DFT results

Co7Al (space group Fm-3m), +0.75% uniaxial strain along [001] | GGA-PBEsol | magnetic moment 1.20 Bohr magnetons per atom